Simulation summary

Q: What does r²SCAN+rVV10 give for Er-substituted polar orthorhombic Hf0.5Zr0.5O2 with Er on 6.25% of cation sites and 1.56% of the O sites vacant to compensate it ((111)-oriented film, ε = +2% (biaxial), one Hf15Zr15Er2O63 special quasirandom structure, monodomain, x1 along the long cell axis, x3 along P referenced to fluorite) (remark: not checked against measurements)?
A: The piezoelectric tensor component e33 is -1.30 C/m², the piezoelectric tensor component e31 is -2.08 C/m², the piezoelectric tensor component e32 is -1.83 C/m², the piezoelectric tensor component e15 is -0.30 C/m² and the piezoelectric tensor component e24 is 0.71 C/m².

Q: What does HSE06-D3(BJ)//r²SCAN+rVV10 give for acetic acid adsorbed on methylated amorphous SiO2 (a model of SiOCH), with 2.8 Si-CH3 and 1.4 OH per nm² (1.45 nm² cell) (remark: not checked against measurements; a lower, reacted state exists; one patch of a glass that a learned potential made; the slab may have a lower form)?
A: The adsorption energy of the intact molecule, negative when bound is -0.86 eV.

Q: What does optB88-vdW//rev-vdW-DF2 give for the reaction IrF6* → IrF5* + F* on Ir(211) (remark: this method puts whole depositions too far uphill)?
A: The reaction energy with each species adsorbed separately is -1.53 eV.

Task: estimate the r²SCAN ΔSCF on r²SCAN+rVV10 geometries result for a surface Hf atom (bonded to 6 O, and to F of the adsorbate; 3.2 Å below the adsorbate-free surface's top heavy atom; one of 2 alike) beside intact adsorbed HfF4 on OH-terminated amorphous HfO2 (6.7 OH nm⁻²) (adsorbate coverage of 0.84 per nm²) (remark: its lab check passed, but had no case like this; one small patch, and a learned potential made the glass; its calibration, in a metal, may not carry over; less sure for a transition metal in a compound).
Answer: Hf 4f7/2 binding energy (referenced to the vacuum level of the adsorbate-free surface, calibrated to one measured line) 20.99 eV